SnPtSe4, sheet / LDA / ionization potential 5.68 eV
MoS2, ultrathin sheet / PBE / ionization potential 5.94 eV
LaOBiS2, ultrathin sheet, -0.8% in-plane biaxial strain / PBE / ionization potential 5.23 eV
CdZnCl4, sheet, +3.6% biaxial strain in its plane / r2SCAN / ionization potential 8.36 eV
GaTe, ultrathin sheet, +1.6% in-plane biaxial strain / HSE06 / ionization potential 5.67 eV
ZrSe2, ultrathin sheet / r2SCAN / ionization potential 5.85 eV
Hf2TiS3Se3, ultrathin sheet, +1% in-plane biaxial strain / SCAN / ionization potential 6.06 eV
Sb2Te3, ultrathin sheet / PBE / ionization potential 5.01 eV
W2S3Se, sheet, +0.5% uniaxial strain in its plane, at right angles to a shortest lattice vector / PBEsol (remark: doubtful) / ionization potential 5.38 eV
GaBCO, ultrathin sheet, lattice fixed to that of AlBCO / r2SCAN (remark: doubtful) / ionization potential 6.56 eV
InSbSe3, ultrathin sheet / PBEsol (remark: doubtful) / ionization potential 5.31 eV
BiGaSeTe2, sheet / LDA / ionization potential 5.28 eV
LiO4I, ultrathin sheet / LDA / ionization potential 8.55 eV
MgP2SnS6, ultrathin sheet, +0.8% in-plane biaxial strain / PBEsol / ionization potential 5.72 eV
CaCdCl4, sheet, on the lattice of CaZnCl4 / PBEsol / ionization potential 7.95 eV
GeSe2, ultrathin sheet, lattice fixed to that of HfSe2 / PBEsol / ionization potential 5.98 eV